DFT results

Q: What does hybrid DFT (HSE06) give for MgCN2 [R-3m] (+0.75% biaxial strain in the (0001) plane)?
A: The calculated direct band gap is 5.837 eV, the total energy per atom referenced to zero strain is 0.527 meV/atom and the half-trace of the in-plane stress tensor (compression negative) is 1.313 GPa.

Q: What does DFT (r2SCAN) give for GaBP2 [P3m1, trigonal] (+2.4% biaxial (10-10) strain at constant perpendicular cell length)?
A: The calculated direct band gap is 1.184 eV.